crystal	system	method	remark	result
methylated amorphous SiO2 (a model of SiOCH), with 2.8 Si-CH3 and 1.4 OH per nm²	reaction O-H* + GeH4 → O-GeH3* + H2, 1.45 nm² cell	r²SCAN+rVV10	not checked against measurements; one patch of a glass that a learned potential made; the slab may have a lower form	E(adsorbed products) − E(separated reactants) -0.34 eV; reaction energy from the separated reactants to the separated products -0.29 eV; desorption energy E<sub>des</sub> of the gas-phase product 0.06 eV
gas-phase reaction MoOCl → MoO + Cl	-	ωB97M(2)//PBE0-D3(BJ)	-	ΔH<sub>rxn</sub> at 298 K 470.3 kJ/mol
a-Si<sub>3</sub>N<sub>4</sub> with an areal density of 4.3 per nm² for NH<sub>2</sub> and 4.3 per nm² for NH	reaction [C2H3O2]* + Ti(NMe2)4 → NMe2* + [C2H3O2]Ti(NMe2)3 (Ti(NMe2)4 = tetrakis(dimethylamido)titanium) at a full inhibitor layer of acetic acid (bound by AcOH + NH2* → C2H3O2* + NH3; 4.3 per nm²), A = 1.16 nm² per cell	r²SCAN+rVV10	one patch of a glass that a learned potential made; the slab has a lower form	reacting Ti-O distance at the transition state 2.22 Å; reacting N-Si distance at the transition state 1.93 Å; reacting Ti-N distance at the transition state 2.29 Å; reacting O-Si distance at the transition state 2.47 Å
gaseous Me-amd⁺	singlet, rearranged, cation of: the neutral radical of the N,N'-dimethylacetamidinato ligand	ωB97X-D3(BJ)	-	zero-point energy 3.516 eV
free-standing (001) slab of polar orthorhombic (Pca21) ZrO<sub>2</sub> with 2 cation layers	polar direction c, 27 Å² surface cell with 1 H⁺ attached to the negative face and 1 OH⁻ to the positive face	r²SCAN+rVV10	not checked against measurements; it may have no barrier to the lower form; only metastable	percentage change from bulk in the separation of cation layers 1 and 2 (labelled from the positively polarised face) -6.1 %
Si(100)-(2×1) with H-Si-Si-H surface dimers (one H per dimer atom)	reaction Si-H* + SiH4 → Si-SiH3* + H2, A = 1.18 nm² per cell	r²SCAN+rVV10	not checked against measurements	E(adsorbed products) − E(separated reactants) -0.19 eV; reaction energy from the separated reactants to the separated products -0.17 eV; desorption energy E<sub>des</sub> of the gas-phase product 0.02 eV
solid-state Ga(C<sub>4</sub>H<sub>10</sub>O)Cl<sub>3</sub> whose C<sub>4</sub>H<sub>10</sub>O unit is written CCOCC in SMILES	molecular solid, P21/c, 4 f.u. per primitive cell, assumed isostructural with the aluminum analogue	rev-vdW-DF2	this method missed its lab check on differences between like compounds; probably too high, as the crystal has no thermal expansion or disorder	entropy of sublimation at 298 K and 1 bar 201 J/(mol K)
reaction NH3* + F* → NH2* + HF* on Rh(111) precovered with 6.0 N per nm²	in-plane cell area 1.01 nm²	optB88-vdW//rev-vdW-DF2	the same calculation in rev-vdW-DF2 missed its lab check on clean surfaces' barriers; the layer rearranges into a lower form than its reference; the layer has a lower arrangement that the search missed	reverse E<sub>a</sub> relative to isolated adsorbed products 0.41 eV
clean tungsten (110) surface	MoOF4 adsorbed on a full inhibitor layer of (dimethylamino)trimethylsilane (bound by SiMe3(NMe2) → SiC5H14N* + ½ H2; 2.0 per nm²), lateral cell area 1.48 nm², under 10 Pa of gas	transition-state theory on optB88-vdW//r²SCAN+rVV10	not checked against measurements; with estimated vibrations	log10 θ<sub>mol</sub>,eq (fractional, non-reactive) at 400 °C -2.4
amorphous In-Zn-O with In:Zn = 1:3	Zn atom (neighbours O at 1.98, 2.02, 2.03 and 2.18 Å; nearest metal Zn at 2.92 Å; 2.1 Å from the defect) at an O vacancy (charge +1; the missing O was bonded to 4 Zn; nearest metals Zn at 1.9 Å, Zn at 2.1 Å, Zn at 2.3 Å, Zn at 2.4 Å and Zn at 3.4 Å)	LAK on r²SCAN geometries	not checked against measurements; a learned potential made the glass; the structure isn't a minimum in HSE06; it may ionize in a larger cell; the isotropic part lacks core polarization; this form is never the stable one in HSE06	⁶⁷Zn Fermi contact coupling constant 42.9 MHz; zinc-67 principal hyperfine parameter A of smallest magnitude 38.4 MHz; intermediate-magnitude principal component of the zinc-67 hyperfine interaction 41.1 MHz; principal ⁶⁷Zn HFCC (largest in magnitude) 49.1 MHz
amorphous Al2O3 with 7.2 OH per nm²	reaction O-H* + Ru(EtCp)2 → O-Ru(EtCp)* + EtCpH (Ru(EtCp)2 = bis(ethylcyclopentadienyl)ruthenium) at a full inhibitor layer of butylphosphonic acid (bound by BuPO3H2 + OH* → PC4H10O3* + H2O; 5.4 per nm²), 1.11 nm² cell, gas at 10 Pa	transition-state theory on ωB97M-V//r²SCAN+rVV10	not checked against measurements; from a constrained structure, not a true saddle; one patch of a glass that a learned potential made; the final products' energy is unknown; the reference layer relaxed to a lower form; the slab has a lower form; with estimated vibrations	log10 of the net rate per site in s⁻¹ at 150 °C, ignoring competing reactions -138.9; log10 of the net rate per site in s⁻¹ at 250 °C, ignoring competing reactions -112.9; log10 of the net rate per site in s⁻¹ at 350 °C, ignoring competing reactions -95.1
originally bare rutile-type TiO<sub>2</sub>(110) slab with 0.9 O nm⁻² removed and 2 Cl added in place of each	reaction O(surface) + Cl2(g) → 2 Cl(surface) + 1/2 O2(g), surface area of 1.15 nm² per cell	r²SCAN+rVV10	not checked against measurements; a rebuilt layer, which a real surface needn't reach; sensitive to the slab's thickness	ΔE<sub>r</sub> averaged over coverage from 0 to this value -0.79 eV